Computed values

Within DFT-r2SCAN, the 11 non-hydroxyl O atoms (those within 4 Å of the defect) at interstitial H (charge +1; as a hydroxyl; nearest metals Zn at 2.4 Å, In at 2.6 Å, In at 2.7 Å, Zn at 2.9 Å and Zn at 3.0 Å) in melt-quenched amorphous InGaZnO4 (quench rate 3 K/ps) (remark: not checked against measurements; a learned potential made the glass; without the cell's charged background, about 0.2 eV higher per unit of positive charge) is found to have a mean initial-state ΔE_B(O 1s) relative to the same atoms with no defect of 0.07 eV.